Rh(acac)(CO)2* → Rh(CO)2* + acac* on Rh(211), acac: acetylacetonate by rev-vdW-DF2 -> TS Rh···O distance (bond cleavage) 2.88 angstrom, magnitude of the imaginary vibrational wavenumber at the saddle point, slab kept rigid 64 1/cm, total net Bader charge of the adsorbed species in the TS geometry -0.83 e, zero-point vibrational energy correction to the forward reaction barrier -0.02 eV